Computed values

(10-10)-oriented hexagonal ScAgGe surface in P-62m, 13.8 Å thick film / r2SCAN / average nearest-neighbor distance ⟨dNN⟩ 2.689 Å / slab thickness between the outermost nuclei 12.20 Å / shortest interatomic distance d_min 2.597 Å
hexagonal hafnium nitride (HfN) in P6_3/mmc, (10-10)-oriented surface, 8.1 Å thick film / r2SCAN / average nearest-neighbor distance ⟨dNN⟩ 2.206 Å / slab thickness between the outermost nuclei 6.791 Å / shortest interatomic distance d_min 2.170 Å
Sc3SiN in P4/mbm, (100) surface, 9.1 Å film / r2SCAN / average nearest-neighbor distance ⟨dNN⟩ 2.269 Å / slab thickness between the outermost nuclei 8.371 Å / shortest interatomic distance d_min 2.031 Å
(110)-oriented tetragonal ordered Hg0.5Zn0.5Te surface in I-42d, 13.4 Å thick film / HSE06 / average nearest-neighbor distance ⟨dNN⟩ 2.674 Å / slab thickness between the outermost nuclei 11.85 Å / shortest interatomic distance d_min 2.594 Å
monoclinic Mg2VI6 in C2/m, atomically thin sheet, 2L / r²SCAN+D3(BJ) / average nearest-neighbor distance ⟨dNN⟩ 2.883 Å / vertical distance between the top and bottom atoms 10.26 Å / average spacing between adjacent layers 6.888 Å
(100)-oriented monoclinic Rh5Cu surface in C2/m, 11.9 Å thick film / r2SCAN / average nearest-neighbor distance ⟨dNN⟩ 2.584 Å / slab thickness between the outermost nuclei 10.41 Å / shortest interatomic distance d_min 2.527 Å
(110)-oriented tetragonal TiMoN surface in I4_1md, 4.4 Å thick film / r2SCAN / average nearest-neighbor distance ⟨dNN⟩ 1.960 Å / slab thickness between the outermost nuclei 2.972 Å / shortest interatomic distance d_min 1.879 Å
(010)-oriented monoclinic MoNiB2 surface in P2_1/m, 12.1 Å thick film / r2SCAN / average nearest-neighbor distance ⟨dNN⟩ 1.958 Å / slab thickness between the outermost nuclei 10.79 Å / shortest interatomic distance d_min 1.700 Å
(10-10)-oriented rhombohedral Sc4RhPt2Zn surface in R-3m, 5.3 Å thick film / r2SCAN / average nearest-neighbor distance ⟨dNN⟩ 2.644 Å / slab thickness between the outermost nuclei 4.150 Å / shortest interatomic distance d_min 2.527 Å
(100)-oriented monoclinic RbO2F2 surface in C2/m, 6.7 Å thick film / PBEsol / average nearest-neighbor distance ⟨dNN⟩ 1.797 Å / slab thickness between the outermost nuclei 4.158 Å / shortest interatomic distance d_min 1.174 Å
(110)-oriented tetragonal ScZrN2 surface in P4/mmm, 6.8 Å thick film / r2SCAN / average nearest-neighbor distance ⟨dNN⟩ 2.220 Å / slab thickness between the outermost nuclei 4.598 Å / shortest interatomic distance d_min 2.155 Å
RbNbAsO5Cl in P4/nmm, (100) surface, 10.0 Å film / HSE06 / average nearest-neighbor distance ⟨dNN⟩ 1.908 Å / slab thickness between the outermost nuclei 9.818 Å / shortest interatomic distance d_min 1.621 Å
hexagonal lead telluride (PbTe) in P6_3/mmc, (11-20)-oriented surface, 11.2 Å thick film / r2SCAN / average nearest-neighbor distance ⟨dNN⟩ 3.161 Å / slab thickness between the outermost nuclei 8.961 Å / shortest interatomic distance d_min 3.094 Å
(001)-oriented orthorhombic Ni5Al surface in Pmmn, 9.9 Å thick film / r2SCAN / average nearest-neighbor distance ⟨dNN⟩ 2.400 Å / slab thickness between the outermost nuclei 8.479 Å / shortest interatomic distance d_min 2.338 Å
BaPd8P2 in C2/m, (001) surface, 7.5 Å film / r2SCAN / average nearest-neighbor distance ⟨dNN⟩ 2.385 Å / slab thickness between the outermost nuclei 5.595 Å / shortest interatomic distance d_min 2.223 Å
Sc2NiAs, (010) film, about 9 Å thick (on the ordered crystal's own axes), with Pt for the outermost Ni / PBEsol / average nearest-neighbor distance ⟨dNN⟩ 2.589 Å / vertical distance between the top and bottom atoms 7.753 Å / separation between a replacement atom and the closest atom in the rest of the thin film 2.606 Å
(11-20)-oriented rhombohedral HfTaCN surface in R-3m, 4.8 Å thick film / r2SCAN / average nearest-neighbor distance ⟨dNN⟩ 2.169 Å / slab thickness between the outermost nuclei 3.246 Å / shortest interatomic distance d_min 2.127 Å
(0001)-oriented rhombohedral Ta2Mo3 surface in R-3m, 4.6 Å thick film / r2SCAN / average nearest-neighbor distance ⟨dNN⟩ 2.521 Å / slab thickness between the outermost nuclei 3.282 Å / shortest interatomic distance d_min 2.467 Å
(010)-oriented orthorhombic CoIn2 surface in Fddd, 7.0 Å thick film / PBEsol / average nearest-neighbor distance ⟨dNN⟩ 2.545 Å / slab thickness between the outermost nuclei 6.166 Å / shortest interatomic distance d_min 2.444 Å
(010)-oriented orthorhombic Ti3C2N surface in Immm, 6.4 Å thick film / r2SCAN / average nearest-neighbor distance ⟨dNN⟩ 2.097 Å / slab thickness between the outermost nuclei 4.364 Å / shortest interatomic distance d_min 2.042 Å
(10-10)-oriented rhombohedral MgSc2Hf surface in R-3m, 4.6 Å thick film / r2SCAN / average nearest-neighbor distance ⟨dNN⟩ 2.993 Å / slab thickness between the outermost nuclei 3.444 Å / shortest interatomic distance d_min 2.854 Å
CaAl2Se4, (100)-oriented film, around 7 Å in thickness, indices relative to the ordered structure's axes, outermost Se exchanged for S / PBEsol / average nearest-neighbor distance ⟨dNN⟩ 2.408 Å / vertical distance between the top and bottom atoms 6.099 Å / separation between a replacement atom and the closest atom in the rest of the thin film 2.252 Å
(110)-oriented orthorhombic Mg2LaPd surface in Cmcm, 11.9 Å thick film / r2SCAN / average nearest-neighbor distance ⟨dNN⟩ 2.782 Å / slab thickness between the outermost nuclei 10.79 Å / shortest interatomic distance d_min 2.687 Å
(100)-oriented tetragonal NaLi2CrO4 surface in I-42m, 10.0 Å thick film / r2SCAN / average nearest-neighbor distance ⟨dNN⟩ 1.841 Å / slab thickness between the outermost nuclei 9.234 Å / shortest interatomic distance d_min 1.656 Å
(10-11)-oriented rhombohedral V7W6 surface in R-3m, 4.2 Å thick film / r2SCAN / average nearest-neighbor distance ⟨dNN⟩ 2.424 Å / slab thickness between the outermost nuclei 3.068 Å / shortest interatomic distance d_min 2.300 Å
(110)-oriented cubic NbRhSb surface in F-43m, 4.3 Å thick film / r2SCAN / average nearest-neighbor distance ⟨dNN⟩ 2.507 Å / slab thickness between the outermost nuclei 2.664 Å / shortest interatomic distance d_min 2.424 Å
ceria (CeO2), (111)-oriented film, approximately 9 Å thick, with S on the outermost O sites / PBEsol / average nearest-neighbor distance ⟨dNN⟩ 2.410 Å / vertical distance between the top and bottom atoms 9.316 Å / separation between a replacement atom and the closest atom in the rest of the thin film 2.693 Å
(10-10)-oriented hexagonal CaPt2 surface in P6_3/mmc, 9.3 Å thick film / r2SCAN / average nearest-neighbor distance ⟨dNN⟩ 2.782 Å / slab thickness between the outermost nuclei 7.821 Å / shortest interatomic distance d_min 2.581 Å
AuZn5 in P-62m, (10-10) surface, 8.2 Å film / r2SCAN / average nearest-neighbor distance ⟨dNN⟩ 2.597 Å / slab thickness between the outermost nuclei 6.672 Å / shortest interatomic distance d_min 2.539 Å
(010)-oriented orthorhombic ScCoP surface in Pnma, 9.3 Å thick film / r2SCAN / average nearest-neighbor distance ⟨dNN⟩ 2.354 Å / slab thickness between the outermost nuclei 7.618 Å / shortest interatomic distance d_min 2.137 Å
(001)-oriented orthorhombic La2PtPd2 surface in Immm, 12.1 Å thick film / r2SCAN / average nearest-neighbor distance ⟨dNN⟩ 2.870 Å / slab thickness between the outermost nuclei 11.19 Å / shortest interatomic distance d_min 2.744 Å
(10-11)-oriented rhombohedral Pt2Sn3 surface in R-3c, 8.3 Å thick film / r2SCAN / average nearest-neighbor distance ⟨dNN⟩ 2.608 Å / slab thickness between the outermost nuclei 6.223 Å / shortest interatomic distance d_min 2.589 Å